Relaxed structures from a DFT study of these cases:
- bis(cyclopentadienyl)nickel adsorbed on a full inhibitor layer of aniline (bound by aniline → C6H6N* + ½ H2; 4.5 per nm²) on bare TiN(100)
- the reaction [C6H6N]* + NiCp2 → C5H5* + [C6H6N]Ni(C5H5) (NiCp2 = bis(cyclopentadienyl)nickel) at a full inhibitor layer of aniline (bound by aniline → C6H6N* + ½ H2; 4.5 per nm²) on bare TiN(100)
- the reaction NiCp2 → Ni(C5H5)* + C5H5* (NiCp2 = bis(cyclopentadienyl)nickel) at a full inhibitor layer of aniline (bound by aniline → C6H6N* + ½ H2; 4.5 per nm²) on bare TiN(100)
- bis(cyclopentadienyl)nickel adsorbed on a full inhibitor layer of aniline (bound by aniline → C6H6N* + ½ H2; 4.5 per nm²), less one molecule per cell, on bare TiN(100)
- the reaction [C6H5N]H* + NiCp2 → [C6H5N]Ni(C5H5)* + CpH (NiCp2 = bis(cyclopentadienyl)nickel) at a full inhibitor layer of aniline (bound by aniline → C6H6N* + ½ H2; 4.5 per nm²), less one molecule per cell, on bare TiN(100)
- the reaction NiCp2 → Ni(C5H5)* + C5H5* (NiCp2 = bis(cyclopentadienyl)nickel) at a full inhibitor layer of aniline (bound by aniline → C6H6N* + ½ H2; 4.5 per nm²), less one molecule per cell, on bare TiN(100)

They can include metastable forms and reference structures, such as a clean host or a free molecule. Learned potentials proposed many of the starting structures, and made any amorphous part.

A slab (C58H58N88NiTi80, net moment 2 μB), relaxed in r2SCAN+rVV10 with the first 80 atoms held:
285
Lattice="13.3585 0 0 0 13.3585 0 0 0 30" pbc="T T F"
N 0 0 6
N 6.679 0 6
Ti 4.676 0.668 6
Ti 11.355 0.668 6
N 2.672 1.336 6
N 9.351 1.336 6
Ti 0.668 2.004 6
Ti 7.347 2.004 6
N 5.343 2.672 6
N 12.023 2.672 6
Ti 3.34 3.34 6
Ti 10.019 3.34 6
N 1.336 4.008 6
N 8.015 4.008 6
Ti 6.011 4.676 6
Ti 12.691 4.676 6
N 4.008 5.343 6
N 10.687 5.343 6
Ti 2.004 6.011 6
Ti 8.683 6.011 6
N 0 6.679 6
N 6.679 6.679 6
Ti 4.676 7.347 6
Ti 11.355 7.347 6
N 2.672 8.015 6
N 9.351 8.015 6
Ti 0.668 8.683 6
Ti 7.347 8.683 6
N 5.343 9.351 6
N 12.023 9.351 6
Ti 3.34 10.019 6
Ti 10.019 10.019 6
N 1.336 10.687 6
N 8.015 10.687 6
Ti 6.011 11.355 6
Ti 12.691 11.355 6
N 4.008 12.023 6
N 10.687 12.023 6
Ti 2.004 12.691 6
Ti 8.683 12.691 6
Ti 0 0 8.112
Ti 6.679 0 8.112
N 4.676 0.668 8.112
N 11.355 0.668 8.112
Ti 2.672 1.336 8.112
Ti 9.351 1.336 8.112
N 0.668 2.004 8.112
N 7.347 2.004 8.112
Ti 5.343 2.672 8.112
Ti 12.023 2.672 8.112
N 3.34 3.34 8.112
N 10.019 3.34 8.112
Ti 1.336 4.008 8.112
Ti 8.015 4.008 8.112
N 6.011 4.676 8.112
N 12.691 4.676 8.112
Ti 4.008 5.343 8.112
Ti 10.687 5.343 8.112
N 2.004 6.011 8.112
N 8.683 6.011 8.112
Ti 0 6.679 8.112
Ti 6.679 6.679 8.112
N 4.676 7.347 8.112
N 11.355 7.347 8.112
Ti 2.672 8.015 8.112
Ti 9.351 8.015 8.112
N 0.668 8.683 8.112
N 7.347 8.683 8.112
Ti 5.343 9.351 8.112
Ti 12.023 9.351 8.112
N 3.34 10.019 8.112
N 10.019 10.019 8.112
Ti 1.336 10.687 8.112
Ti 8.015 10.687 8.112
N 6.011 11.355 8.112
N 12.691 11.355 8.112
Ti 4.008 12.023 8.112
Ti 10.687 12.023 8.112
N 2.004 12.691 8.112
N 8.683 12.691 8.112
Ti 4.7 0.65 10.222
Ti 11.379 0.651 10.221
N 2.678 1.329 10.238
N 9.357 1.33 10.238
Ti 0.67 2.003 10.231
Ti 7.349 2.002 10.231
N 5.337 2.677 10.242
N 12.017 2.678 10.242
Ti 3.311 3.355 10.222
Ti 9.99 3.355 10.222
Ti 6.055 4.685 10.229
Ti 12.736 4.686 10.23
N 4.007 5.343 10.249
N 10.687 5.343 10.249
Ti 1.96 6.004 10.222
Ti 8.64 6.003 10.221
Ti 4.699 7.33 10.22
Ti 11.379 7.33 10.221
N 2.678 8.009 10.237
N 9.357 8.009 10.237
Ti 0.67 8.683 10.231
Ti 7.35 8.684 10.229
N 5.338 9.357 10.241
N 12.017 9.357 10.241
Ti 3.312 10.035 10.222
Ti 9.991 10.034 10.221
Ti 6.057 11.367 10.23
Ti 12.735 11.366 10.229
N 4.008 12.022 10.249
N 10.687 12.023 10.249
Ti 1.961 12.683 10.222
Ti 8.64 12.683 10.222
N 6.677 0.006 10.26
N 13.356 0.007 10.259
N 1.338 4.002 10.256
N 8.017 4.001 10.256
N 6.676 6.685 10.258
N 13.356 6.686 10.259
N 1.338 10.681 10.255
N 8.018 10.681 10.255
Ti 2.665 1.341 12.225
Ti 9.345 1.342 12.224
Ti 5.35 2.664 12.225
Ti 12.03 2.664 12.225
Ti 4.001 5.346 12.239
Ti 10.679 5.344 12.239
Ti 2.665 8.022 12.223
Ti 9.344 8.021 12.224
Ti 5.352 9.342 12.223
Ti 12.03 9.343 12.224
Ti 4.001 12.024 12.24
Ti 10.682 12.025 12.239
N 4.646 0.668 12.328
N 11.325 0.669 12.328
N 0.672 2.006 12.33
N 7.349 2.004 12.333
N 3.361 3.332 12.336
N 10.039 3.331 12.338
N 6.003 4.678 12.342
N 12.684 4.678 12.342
N 2.015 6.017 12.324
N 8.695 6.016 12.322
N 4.645 7.348 12.325
N 11.324 7.348 12.324
N 0.67 8.685 12.33
N 7.352 8.687 12.326
N 3.361 10.01 12.336
N 10.041 10.01 12.333
N 6.008 11.358 12.337
N 12.683 11.359 12.34
N 2.016 12.695 12.325
N 8.695 12.696 12.325
Ti 1.37 4.001 12.537
Ti 8.045 4 12.532
Ti 6.653 6.667 12.509
Ti 13.328 6.668 12.521
Ti 1.367 10.682 12.533
Ti 8.05 10.681 12.535
Ti 6.651 13.351 12.527
Ti 13.33 13.351 12.521
H 2.784 8.406 14.443
H 9.558 8.432 14.442
N 6.583 0.164 14.5
N 13.275 0.19 14.49
H 9.479 1.739 14.453
H 2.895 1.776 14.455
N 1.436 4.043 14.501
N 8.097 4.051 14.496
N 6.596 6.87 14.473
N 13.251 6.854 14.488
N 1.422 10.729 14.495
N 8.125 10.716 14.498
H 5.142 11.265 14.543
H 11.847 4.571 14.618
H 11.816 11.3 14.615
H 5.184 4.592 14.671
H 7.155 7.679 14.739
H 0.481 0.991 14.77
H 7.137 0.964 14.802
H 1.034 4.925 14.817
H 7.712 4.944 14.805
H 0.44 7.666 14.77
H 1.05 11.624 14.81
H 7.738 11.603 14.821
C 2.507 2.061 15.431
C 9.129 2.054 15.434
C 2.406 8.703 15.42
C 9.15 8.705 15.415
C 11.893 5.127 15.55
C 5.206 11.775 15.499
C 1.784 3.263 15.572
C 8.438 3.275 15.57
C 5.211 5.19 15.577
C 12.607 6.341 15.592
C 5.927 6.404 15.58
C 1.732 9.932 15.564
C 8.449 9.918 15.563
C 11.883 11.848 15.551
C 5.947 12.97 15.591
C 12.631 13.041 15.597
H 3.214 6.953 16.345
H 9.973 6.957 16.334
H 9.995 0.338 16.374
H 3.392 0.353 16.367
C 2.845 1.274 16.523
C 9.471 1.274 16.528
C 2.706 7.896 16.506
C 9.445 7.889 16.497
H 4.148 10.233 16.535
C 4.668 11.176 16.63
H 10.862 3.615 16.654
H 4.153 3.734 16.731
C 11.359 4.574 16.706
C 4.655 4.693 16.749
H 10.818 10.356 16.651
C 11.344 11.3 16.707
C 12.759 0.324 16.846
C 12.7 6.999 16.835
C 5.998 7.12 16.792
H 6.516 8.072 16.807
C 6.074 0.2 16.867
H 13.31 1.257 16.9
C 1.44 3.646 16.888
C 8.125 3.682 16.887
H 13.216 7.952 16.884
C 1.403 10.324 16.881
C 8.099 10.29 16.88
H 6.625 1.13 16.962
H 0.898 4.574 17.036
H 7.608 4.625 17.032
H 7.58 11.23 17.035
H 0.904 11.274 17.033
C 2.497 1.673 17.809
C 9.158 1.699 17.814
C 2.369 8.302 17.792
C 9.082 8.273 17.783
C 11.485 5.224 17.929
C 4.758 5.4 17.942
C 5.427 6.622 17.948
C 4.818 11.762 17.882
C 11.5 11.934 17.935
C 1.797 2.868 17.976
C 8.49 2.912 17.978
C 12.155 6.445 17.98
C 1.724 9.526 17.965
C 8.418 9.487 17.96
C 5.521 12.959 17.987
C 12.208 13.133 17.99
H 9.319 7.639 18.628
H 2.604 7.67 18.639
H 2.773 1.064 18.661
H 9.437 1.093 18.666
H 11.066 4.782 18.825
H 4.394 11.288 18.759
H 11.078 11.494 18.83
H 12.333 0.292 18.935
H 5.648 2.733 18.938
H 4.324 5.004 18.852
H 12.251 6.977 18.92
H 5.502 7.205 18.859
H 5.637 0.077 18.953
H 1.516 3.197 18.97
H 8.242 3.266 18.973
H 8.133 9.808 18.956
H 1.459 9.864 18.961
H 7.538 5.688 19.575
C 5.593 2.51 19.993
H 7.48 1.376 20.373
H 3.671 3.466 20.605
C 7.435 5.536 20.639
C 6.562 1.797 20.754
C 4.549 2.898 20.875
H 5.476 6.512 21.094
H 9.261 4.366 21.171
C 6.343 5.971 21.439
Ni 6.419 3.812 21.498
C 8.341 4.837 21.482
C 6.115 1.748 22.102
C 4.871 2.429 22.177
C 7.811 4.841 22.801
C 6.576 5.544 22.775
H 6.64 1.293 22.928
H 4.287 2.586 23.071
H 5.92 5.706 23.616
H 8.257 4.374 23.666

A slab (C58H58N88NiTi80, net moment 2 μB), relaxed in r2SCAN+rVV10 with the first 80 atoms held:
285
Lattice="13.3585 0 0 0 13.3585 0 0 0 30" pbc="T T F"
N 0 0 6
N 6.679 0 6
Ti 4.676 0.668 6
Ti 11.355 0.668 6
N 2.672 1.336 6
N 9.351 1.336 6
Ti 0.668 2.004 6
Ti 7.347 2.004 6
N 5.343 2.672 6
N 12.023 2.672 6
Ti 3.34 3.34 6
Ti 10.019 3.34 6
N 1.336 4.008 6
N 8.015 4.008 6
Ti 6.011 4.676 6
Ti 12.691 4.676 6
N 4.008 5.343 6
N 10.687 5.343 6
Ti 2.004 6.011 6
Ti 8.683 6.011 6
N 0 6.679 6
N 6.679 6.679 6
Ti 4.676 7.347 6
Ti 11.355 7.347 6
N 2.672 8.015 6
N 9.351 8.015 6
Ti 0.668 8.683 6
Ti 7.347 8.683 6
N 5.343 9.351 6
N 12.023 9.351 6
Ti 3.34 10.019 6
Ti 10.019 10.019 6
N 1.336 10.687 6
N 8.015 10.687 6
Ti 6.011 11.355 6
Ti 12.691 11.355 6
N 4.008 12.023 6
N 10.687 12.023 6
Ti 2.004 12.691 6
Ti 8.683 12.691 6
Ti 0 0 8.112
Ti 6.679 0 8.112
N 4.676 0.668 8.112
N 11.355 0.668 8.112
Ti 2.672 1.336 8.112
Ti 9.351 1.336 8.112
N 0.668 2.004 8.112
N 7.347 2.004 8.112
Ti 5.343 2.672 8.112
Ti 12.023 2.672 8.112
N 3.34 3.34 8.112
N 10.019 3.34 8.112
Ti 1.336 4.008 8.112
Ti 8.015 4.008 8.112
N 6.011 4.676 8.112
N 12.691 4.676 8.112
Ti 4.008 5.343 8.112
Ti 10.687 5.343 8.112
N 2.004 6.011 8.112
N 8.683 6.011 8.112
Ti 0 6.679 8.112
Ti 6.679 6.679 8.112
N 4.676 7.347 8.112
N 11.355 7.347 8.112
Ti 2.672 8.015 8.112
Ti 9.351 8.015 8.112
N 0.668 8.683 8.112
N 7.347 8.683 8.112
Ti 5.343 9.351 8.112
Ti 12.023 9.351 8.112
N 3.34 10.019 8.112
N 10.019 10.019 8.112
Ti 1.336 10.687 8.112
Ti 8.015 10.687 8.112
N 6.011 11.355 8.112
N 12.691 11.355 8.112
Ti 4.008 12.023 8.112
Ti 10.687 12.023 8.112
N 2.004 12.691 8.112
N 8.683 12.691 8.112
Ti 4.7 0.651 10.222
Ti 11.379 0.652 10.222
N 2.678 1.33 10.238
N 9.357 1.33 10.237
Ti 0.67 2.004 10.231
Ti 7.349 2.003 10.232
N 5.338 2.678 10.242
N 12.018 2.678 10.241
Ti 3.311 3.355 10.223
Ti 9.991 3.354 10.223
Ti 6.056 4.686 10.229
Ti 12.736 4.686 10.23
N 4.007 5.343 10.249
N 10.687 5.343 10.248
Ti 1.961 6.005 10.222
Ti 8.641 6.005 10.22
Ti 4.699 7.331 10.222
Ti 11.38 7.331 10.221
N 2.678 8.009 10.237
N 9.358 8.009 10.237
Ti 0.671 8.683 10.232
Ti 7.35 8.684 10.23
N 5.339 9.357 10.241
N 12.018 9.357 10.241
Ti 3.312 10.034 10.223
Ti 9.991 10.034 10.222
Ti 6.057 11.366 10.23
Ti 12.736 11.366 10.23
N 4.008 12.023 10.249
N 10.687 12.023 10.249
Ti 1.961 12.684 10.221
Ti 8.64 12.684 10.222
N 6.677 0.007 10.259
N 13.356 0.007 10.259
N 1.339 4.002 10.255
N 8.018 4.002 10.255
N 6.677 6.686 10.258
N 13.356 6.686 10.259
N 1.339 10.681 10.255
N 8.019 10.682 10.255
Ti 2.665 1.342 12.225
Ti 9.342 1.342 12.226
Ti 5.352 2.664 12.225
Ti 12.032 2.664 12.225
Ti 4.001 5.346 12.239
Ti 10.68 5.346 12.238
Ti 2.663 8.022 12.225
Ti 9.344 8.022 12.224
Ti 5.354 9.342 12.224
Ti 12.032 9.343 12.224
Ti 4.002 12.024 12.239
Ti 10.682 12.025 12.238
N 4.647 0.669 12.328
N 11.326 0.669 12.328
N 0.672 2.007 12.33
N 7.35 2.005 12.332
N 3.361 3.332 12.337
N 10.04 3.333 12.335
N 6.004 4.679 12.343
N 12.685 4.679 12.342
N 2.015 6.017 12.325
N 8.696 6.017 12.322
N 4.647 7.348 12.327
N 11.325 7.348 12.326
N 0.671 8.687 12.331
N 7.352 8.688 12.327
N 3.362 10.011 12.335
N 10.041 10.011 12.334
N 6.007 11.359 12.339
N 12.684 11.36 12.342
N 2.016 12.696 12.324
N 8.695 12.696 12.325
Ti 1.37 4.002 12.537
Ti 8.048 4.003 12.529
Ti 6.653 6.667 12.512
Ti 13.329 6.668 12.521
Ti 1.369 10.684 12.532
Ti 8.051 10.683 12.536
Ti 6.65 13.349 12.525
Ti 13.331 13.35 12.522
H 9.573 1.786 14.424
H 2.836 8.433 14.437
H 9.551 8.438 14.448
N 6.586 0.169 14.496
N 13.279 0.191 14.491
H 2.879 1.772 14.457
N 1.43 4.044 14.501
N 8.108 4.045 14.494
N 6.602 6.873 14.478
N 13.258 6.857 14.489
N 1.431 10.729 14.495
N 8.122 10.724 14.498
H 11.831 4.588 14.619
H 5.145 11.268 14.571
H 11.826 11.298 14.616
H 5.177 4.604 14.652
H 7.163 7.679 14.748
H 0.484 0.993 14.77
H 7.148 0.967 14.79
H 1.028 4.927 14.814
H 7.711 4.927 14.816
H 0.458 7.662 14.771
H 1.05 11.62 14.814
H 7.734 11.611 14.816
C 9.168 2.049 15.4
C 2.499 2.064 15.435
C 2.44 8.713 15.412
C 9.152 8.719 15.422
C 5.207 11.794 15.519
C 8.446 3.25 15.554
C 1.78 3.268 15.574
C 11.883 5.143 15.551
C 5.216 5.186 15.568
C 12.61 6.349 15.593
C 5.942 6.393 15.585
C 1.749 9.932 15.561
C 8.45 9.931 15.566
C 11.897 11.842 15.553
C 5.947 12.991 15.593
C 12.642 13.037 15.6
H 10.046 0.324 16.312
H 3.267 6.968 16.33
H 9.989 6.982 16.348
H 3.386 0.358 16.373
C 9.499 1.243 16.48
C 2.842 1.282 16.528
C 2.745 7.903 16.495
C 9.46 7.913 16.509
H 4.15 10.27 16.581
H 10.833 3.645 16.656
H 4.148 3.722 16.702
C 11.342 4.598 16.707
C 4.658 4.676 16.733
H 10.833 10.349 16.653
C 4.669 11.216 16.66
C 11.36 11.292 16.709
C 12.775 0.317 16.85
C 12.713 7.006 16.837
C 6.029 7.088 16.809
H 6.557 8.034 16.838
C 6.071 0.244 16.858
H 6.617 1.178 16.935
H 13.324 1.25 16.905
C 8.1 3.615 16.875
C 1.441 3.656 16.89
H 13.24 7.952 16.886
C 1.412 10.313 16.879
C 8.105 10.312 16.882
H 7.558 4.542 17.033
H 0.9 4.586 17.036
H 0.902 11.257 17.035
H 7.583 11.251 17.034
C 9.148 1.626 17.769
C 2.503 1.688 17.814
C 2.397 8.297 17.781
C 9.105 8.307 17.794
C 11.476 5.246 17.931
C 4.77 5.365 17.936
C 4.817 11.822 17.902
C 11.518 11.925 17.938
C 8.455 2.822 17.952
C 1.805 2.884 17.979
C 12.162 6.458 17.982
C 5.455 6.578 17.959
C 1.738 9.512 17.959
C 8.435 9.517 17.966
C 5.519 13.023 17.988
C 12.226 13.124 17.994
H 9.416 1 18.611
H 2.637 7.663 18.626
H 9.351 7.681 18.643
H 2.782 1.083 18.668
H 11.05 4.811 18.827
H 4.329 4.962 18.839
H 4.393 11.363 18.786
H 11.097 11.484 18.833
H 5.631 0.159 18.946
H 12.354 0.281 18.94
H 8.175 3.141 18.95
H 12.264 6.988 18.922
H 5.539 7.144 18.88
H 1.532 3.22 18.974
H 1.465 9.842 18.956
H 8.155 9.845 18.962
H 5.576 2.765 19.119
H 7.777 5.617 19.378
C 5.615 2.626 20.189
H 7.39 1.299 20.461
C 7.809 5.501 20.451
H 9.553 4.145 20.773
C 6.575 1.854 20.899
H 3.893 3.844 20.919
C 4.728 3.197 21.139
H 6.068 6.722 21.135
C 8.745 4.727 21.188
C 6.904 6.085 21.377
Ni 6.746 3.926 21.511
C 6.279 1.951 22.285
C 5.139 2.782 22.433
C 8.418 4.831 22.566
C 7.28 5.671 22.683
H 6.834 1.486 23.085
H 4.673 3.06 23.365
H 8.935 4.346 23.378
H 6.781 5.939 23.601

A slab (C52H52N87NiTi80, net moment 2 μB), relaxed in r2SCAN+rVV10 with the first 80 atoms held:
272
Lattice="13.3585 0 0 0 13.3585 0 0 0 30" pbc="T T F"
N 0 0 6
N 6.679 0 6
Ti 4.676 0.668 6
Ti 11.355 0.668 6
N 2.672 1.336 6
N 9.351 1.336 6
Ti 0.668 2.004 6
Ti 7.347 2.004 6
N 5.343 2.672 6
N 12.023 2.672 6
Ti 3.34 3.34 6
Ti 10.019 3.34 6
N 1.336 4.008 6
N 8.015 4.008 6
Ti 6.011 4.676 6
Ti 12.691 4.676 6
N 4.008 5.343 6
N 10.687 5.343 6
Ti 2.004 6.011 6
Ti 8.683 6.011 6
N 0 6.679 6
N 6.679 6.679 6
Ti 4.676 7.347 6
Ti 11.355 7.347 6
N 2.672 8.015 6
N 9.351 8.015 6
Ti 0.668 8.683 6
Ti 7.347 8.683 6
N 5.343 9.351 6
N 12.023 9.351 6
Ti 3.34 10.019 6
Ti 10.019 10.019 6
N 1.336 10.687 6
N 8.015 10.687 6
Ti 6.011 11.355 6
Ti 12.691 11.355 6
N 4.008 12.023 6
N 10.687 12.023 6
Ti 2.004 12.691 6
Ti 8.683 12.691 6
Ti 0 0 8.112
Ti 6.679 0 8.112
N 4.676 0.668 8.112
N 11.355 0.668 8.112
Ti 2.672 1.336 8.112
Ti 9.351 1.336 8.112
N 0.668 2.004 8.112
N 7.347 2.004 8.112
Ti 5.343 2.672 8.112
Ti 12.023 2.672 8.112
N 3.34 3.34 8.112
N 10.019 3.34 8.112
Ti 1.336 4.008 8.112
Ti 8.015 4.008 8.112
N 6.011 4.676 8.112
N 12.691 4.676 8.112
Ti 4.008 5.343 8.112
Ti 10.687 5.343 8.112
N 2.004 6.011 8.112
N 8.683 6.011 8.112
Ti 0 6.679 8.112
Ti 6.679 6.679 8.112
N 4.676 7.347 8.112
N 11.355 7.347 8.112
Ti 2.672 8.015 8.112
Ti 9.351 8.015 8.112
N 0.668 8.683 8.112
N 7.347 8.683 8.112
Ti 5.343 9.351 8.112
Ti 12.023 9.351 8.112
N 3.34 10.019 8.112
N 10.019 10.019 8.112
Ti 1.336 10.687 8.112
Ti 8.015 10.687 8.112
N 6.011 11.355 8.112
N 12.691 11.355 8.112
Ti 4.008 12.023 8.112
Ti 10.687 12.023 8.112
N 2.004 12.691 8.112
N 8.683 12.691 8.112
N 13.355 0.007 10.241
Ti 4.685 0.657 10.23
Ti 11.344 0.666 10.233
N 2.678 1.332 10.25
N 9.351 1.332 10.238
Ti 0.688 2.025 10.215
Ti 7.358 1.99 10.235
N 5.342 2.678 10.242
N 12.019 2.679 10.24
Ti 3.315 3.346 10.231
Ti 9.987 3.358 10.224
Ti 6.056 4.692 10.231
Ti 12.725 4.688 10.222
N 4.009 5.344 10.248
N 10.688 5.344 10.244
Ti 1.966 6.012 10.23
Ti 8.647 6.005 10.222
Ti 4.7 7.337 10.227
Ti 11.387 7.331 10.221
N 2.68 8.009 10.247
N 9.359 8.01 10.237
Ti 0.677 8.677 10.224
Ti 7.347 8.677 10.231
N 5.338 9.359 10.241
N 12.016 9.353 10.238
Ti 3.307 10.031 10.234
Ti 9.982 10.039 10.219
Ti 12.73 11.34 10.216
Ti 6.055 11.366 10.235
N 10.687 12.024 10.244
Ti 1.994 12.685 10.227
Ti 8.643 12.686 10.22
N 6.672 0.005 10.26
N 1.339 4.013 10.257
N 8.016 4 10.257
N 0.001 6.683 10.256
N 6.68 6.685 10.262
N 1.338 10.683 10.253
N 8.015 10.681 10.254
N 4.014 12.02 10.25
Ti 5.351 2.66 12.222
Ti 12.038 2.659 12.22
Ti 10.692 5.335 12.25
Ti 4.01 5.352 12.239
Ti 9.352 8.024 12.212
Ti 5.359 9.344 12.224
Ti 12.035 9.359 12.225
Ti 3.988 12.03 12.249
Ti 10.689 12.03 12.228
Ti 13.351 13.351 12.233
N 4.647 0.67 12.334
Ti 9.349 1.333 12.255
Ti 2.649 1.352 12.29
N 0.655 1.993 12.294
N 7.343 1.987 12.314
N 3.361 3.348 12.346
N 10.038 3.343 12.318
N 6.016 4.679 12.346
N 12.671 4.675 12.322
N 8.704 6.016 12.327
N 4.659 7.352 12.342
N 11.344 7.366 12.321
Ti 2.661 8.022 12.254
N 0.668 8.674 12.3
N 7.357 8.681 12.33
N 10.035 10.018 12.337
N 6.012 11.353 12.344
N 12.675 11.366 12.35
N 1.999 12.694 12.341
N 8.695 12.699 12.316
N 11.36 0.669 12.385
N 2.015 6.02 12.356
N 3.351 10.026 12.352
Ti 1.366 4.027 12.484
Ti 8.037 3.996 12.504
Ti 6.668 6.671 12.522
Ti 13.324 6.689 12.514
Ti 1.341 10.684 12.501
Ti 6.654 13.342 12.518
Ti 8.056 10.675 12.551
H 10.004 2.009 14.195
H 10.578 6.351 14.283
H 3.203 8.84 14.369
N 6.525 0.112 14.501
N 1.232 3.826 14.474
N 8.026 3.818 14.477
H 4.939 4.797 14.478
N 13.252 6.661 14.493
N 6.69 6.831 14.513
N 1.142 10.54 14.473
N 8.132 10.776 14.501
H 3.199 2.041 14.574
H 9.97 8.8 14.666
H 5.328 11.074 14.67
H 7.594 11.614 14.734
H 7.029 0.94 14.812
H 0.505 4.442 14.827
H 7.305 7.58 14.822
H 0.44 11.178 14.834
H 7.408 4.5 14.911
H 0.794 6.887 14.915
C 2.243 1.681 14.956
C 9.396 1.901 15.091
C 1.173 2.602 15.079
C 11.021 5.953 15.193
C 2.554 8.715 15.234
C 8.454 2.908 15.401
C 12.393 6.166 15.441
C 1.494 9.628 15.426
H 2.993 13.083 15.414
C 2.154 0.404 15.503
C 5.158 5.19 15.467
C 5.126 11.735 15.506
C 5.704 13.021 15.518
C 6.09 6.243 15.6
C 9.705 9.269 15.611
C 8.757 10.31 15.632
H 10.456 0.154 15.72
C 0.027 2.179 15.786
H 12.558 2.874 15.911
C 9.749 0.924 16.013
H 9.114 5.42 15.974
H 3.764 7.159 16.064
C 1.013 0.003 16.185
C 10.17 5.493 16.19
C 2.93 7.825 16.235
C 13.317 0.906 16.328
H 3.829 3.816 16.429
C 4.553 4.61 16.574
H 4.013 10.258 16.583
C 4.412 11.264 16.603
H 0.975 12.382 16.646
C 5.465 0.467 16.65
H 5.874 1.47 16.671
C 7.975 2.936 16.73
C 12.859 5.846 16.734
H 11.089 8.072 16.721
C 0.814 9.568 16.664
C 10.351 8.862 16.772
H 13.321 10.223 16.824
H 12.428 0.618 16.878
C 6.395 6.666 16.913
C 8.463 10.892 16.885
H 7.724 11.685 16.93
H 7.279 3.72 17.017
H 0.549 6.011 16.953
H 7.111 7.472 17.048
C 9.228 0.944 17.299
C 10.653 5.172 17.45
C 2.273 7.812 17.458
H 1.236 4.012 17.602
C 8.365 1.982 17.652
C 12.01 5.354 17.71
C 1.207 8.69 17.657
C 4.221 12.058 17.726
C 4.75 13.347 17.734
C 4.863 5.045 17.858
H 9.506 0.184 18.018
H 2.481 1.69 18.027
C 5.791 6.076 18.011
C 10.059 9.46 17.993
C 9.103 10.472 18.038
H 9.982 4.801 18.216
H 2.584 7.121 18.232
H 11.565 2.315 18.512
C 1.7 3.715 18.527
H 4.606 0.635 18.592
H 0.662 8.679 18.595
H 3.67 11.678 18.577
H 7.972 2.034 18.662
H 4.386 4.591 18.719
H 12.416 5.104 18.684
C 2.366 2.483 18.752
H 10.563 9.133 18.894
H 6.046 6.431 19.003
H 8.851 10.941 18.983
H 12.916 0.083 19.206
C 11.977 2.092 19.485
C 1.735 4.464 19.735
C 12.683 0.915 19.852
H 1.306 5.442 19.891
C 2.818 2.469 20.1
Ni 0.644 2.62 20.068
H 3.34 1.66 20.589
C 11.923 2.941 20.623
C 2.428 3.693 20.708
H 11.458 3.914 20.667
C 13.065 1.038 21.216
C 12.596 2.291 21.692
H 2.608 3.978 21.733
H 0.27 0.314 21.783
H 12.738 2.686 22.686
